Calculated properties

SevenNet-0 (machine-learned potential) run on hexagonal Laves phase Mg2Ca(10-10), film 5.4 angstroms in thickness finished: E_surf = 0.42 J m-2
PBE+D3(BJ) run on AlLaO3(100) (I4/mcm, no. 140), film 5.4 angstroms in thickness (remark: doubtful: it includes the strain energy of another functional's geometry) finished: E_surf = 1.47 J m-2
PBE run on PbSbS2Br (C2/m), (100) surface, 20.5 Å film (remark: doubtful: it includes the strain energy of another functional's geometry) finished: E_surf = 0.15 J m-2
LDA run on B2 RhAl (Pm-3m), (110) surface, 10.6 Å film (remark: doubtful: it includes the strain energy of another functional's geometry) finished: E_surf = 2.31 J m-2
optB88-vdW run on gamma-CuI(110) (F-43m, no. 216), film 10.5 angstroms in thickness finished: E_surf = 0.30 J m-2
PBEsol run on delta-Al3Pd2(0001) (P-3m1, no. 164), film 20.9 angstroms in thickness (remark: doubtful: it includes the strain energy of another functional's geometry) finished: E_surf = 1.58 J m-2
r²SCAN run on Hf2CSi(100) (Pmn2_1, no. 31), film 9.6 angstroms in thickness (remark: doubtful: it includes the strain energy of another functional's geometry) finished: E_surf = 1.87 J m-2
PET-OMAD-S (machine-learned potential) run on SnPb4Se5(11-20) (R-3m, no. 166), film 8.6 angstroms in thickness finished: E_surf = 0.32 J m-2
r²SCAN run on HfNbAl6 (C2/m), (010) surface, 5.8 Å film (remark: doubtful: it includes the strain energy of another functional's geometry) finished: E_surf = 2.05 J m-2
PBE run on Mo4Ta(010) (Fmmm, no. 69), film 4.5 angstroms in thickness (remark: doubtful: it includes the strain energy of another functional's geometry) finished: E_surf = 2.69 J m-2
optB88-vdW run on CdAg2(110) (Immm, no. 71), film 9.8 angstroms in thickness finished: E_surf = 0.92 J m-2
PET-MAD-S 1.6 (machine-learned potential) run on BiLa4Sb(100) (I4mm, no. 107), film 4.7 angstroms in thickness finished: E_surf = 0.83 J m-2
MACE-MPA-0 (machine-learned potential) run on NbNO(110) (I4_1md, no. 109), film 8.4 angstroms in thickness finished: E_surf = 1.12 J m-2
PBE run on PdNiGe2 (P21/m), (010) surface, 5.3 Å film finished: E_surf = 1.14 J m-2
r²SCAN run on TaNbAl6 (C2/m), (010) surface, 7.7 Å film (remark: doubtful: it includes the strain energy of another functional's geometry) finished: E_surf = 2.19 J m-2
r²SCAN run on ilmenite-type NaNbO3 (R-3), (10-11) surface, 17.9 Å film (remark: doubtful: it includes the strain energy of another functional's geometry) finished: E_surf = 0.73 J m-2
PBE run on Li2O (Fm-3m), (111) surface, 16.0 Å film finished: E_surf = 0.53 J m-2
SevenNet-l3i5 (machine-learned potential) run on L12-ordered PtFe3(111), film 6.4 angstroms in thickness finished: E_surf = 1.62 J m-2
PBEsol run on TiSi3C4 (P3m1), (11-20) surface, 4.7 Å film finished: E_surf = 2.63 J m-2
r²SCAN run on rock-salt CdS (Fm-3m), (110) surface, 13.3 Å film (remark: doubtful: it includes the strain energy of another functional's geometry) finished: E_surf = 0.76 J m-2
r²SCAN run on GaSb(110), film 13.0 angstroms in thickness finished: E_surf = 0.57 J m-2
PBEsol run on ZnCrTe2(11-20) (R-3m, no. 166), film 3.9 angstroms in thickness (remark: not the ground state) finished: E_surf = 0.48 J m-2
revPBE+D3(BJ) run on CdHgSSe (R3m), (11-20) surface, 4.2 Å film finished: E_surf = 0.42 J m-2
vdW-DF-cx run on Sn5Li2(100) (P4/mbm, no. 127), film 15.2 angstroms in thickness finished: E_surf = 0.68 J m-2
PBE run on Mg2SrN2(11-20) (P-3m1, no. 164), film 3.6 angstroms in thickness finished: E_surf = 1.17 J m-2
LDA run on MgSiO3(001) (C2/m, no. 12), film 5.5 angstroms in thickness (remark: doubtful: it includes the strain energy of another functional's geometry) finished: E_surf = 1.76 J m-2
SCAN run on GaAs(110), film 16.1 angstroms in thickness (remark: doubtful: it includes the strain energy of another functional's geometry) finished: E_surf = 0.73 J m-2 [measured: surface energy = 0.76 J/m² ((110) face, fracture surface energy)]
PET-OMat-S (machine-learned potential) run on GaBAs2 (P3m1), (11-20) surface, 3.7 Å film finished: E_surf = 0.30 J m-2
PBEsol run on rutile-type SiO2(110), film 11.9 angstroms in thickness finished: E_surf = 1.31 J m-2 [measured: SiO2 (phase not stated): mean surface energy = 0.287 J/m²]
rigid-ion Morse (force field) run on ZrO2 (Pca21), (100) surface, 8.0 Å film (remark: doubtful: the cells may differ in a second way, such as a distortion that only some of them made, so their differences needn't come from the stated change) finished: E_surf = 2.11 J m-2 [measured: ZrO2 (monoclinic, P21/c): mean surface energy = 3.4 J/m² (surface enthalpy, anhydrous surface, averaged over facets, calorimetry on nanoparticles)]
r²SCAN run on HfO2 (C2/m), (100) surface, 6.3 Å film finished: E_surf = 1.88 J m-2
SevenNet-l3i5 (machine-learned potential) run on ZrHf2CN2(10-10) (P-3m1, no. 164), film 5.6 angstroms in thickness finished: E_surf = 2.56 J m-2